First-principles data

PBE+D3 gives Al2PSb (P-4m2, no. 115) a lowest optical phonon at the zone centre (negative if imaginary) of 95.38 cm⁻¹.

r²SCAN+D3(BJ) gives SnS2 (Ibam) a lowest optical phonon at the zone centre (negative if imaginary) of 63.51 cm⁻¹.

PBE predicts that CsAu3PCl (P3m1) has a lowest optical phonon at the zone centre (negative if imaginary) of 12.97 cm⁻¹.

r2SCAN predicts that Al2Pb (Fm-3m) has a lowest optical phonon at the zone centre (negative if imaginary) of 140.9 cm⁻¹.

PET-OMat-S (machine-learned potential) predicts that In2GaAl2As5 (Imm2) has a lowest optical phonon at the zone centre (negative if imaginary) of 49.40 cm⁻¹.

r2SCAN predicts that HfTiZr2O8 (I-42m, no. 121) (+2.25% (001) biaxial strain) has a lowest optical phonon at the zone centre (negative if imaginary) of 86.88 cm⁻¹, a mean electronic relative permittivity of 5.195, a long-wavelength refractive index (mean over directions) of 2.279 and a birefringence (extraordinary less ordinary index) of -0.175.

PET-OMat-S (machine-learned potential) gives W4CoNi (R-3m, no. 166) a lowest optical phonon at the zone centre (negative if imaginary) of -50.66 cm⁻¹.

PET-MAD-S 1.6+D3(BJ) (machine-learned potential) predicts that ZrTiO4 (Cmmm, no. 65) has a lowest optical phonon at the zone centre (negative if imaginary) of -191.2 cm⁻¹.

PBEsol gives GaAlAs2 (R3m, no. 160) (-1.6% (0001) biaxial strain) a lowest optical phonon at the zone centre (negative if imaginary) of 52.40 cm⁻¹.

LDA gives hcp Sc (P63/mmc) a lowest optical phonon at the zone centre (negative if imaginary) of 139.6 cm⁻¹.

r2SCAN predicts that InGa2AlSb4 (Pmm2) (at 6 GPa) has a lowest optical phonon at the zone centre (negative if imaginary) of 32.19 cm⁻¹.

PBEsol gives RuCoAl2 (P4/mmm, no. 123) (-2.4% (001) biaxial strain) a lowest optical phonon at the zone centre (negative if imaginary) of 191.0 cm⁻¹.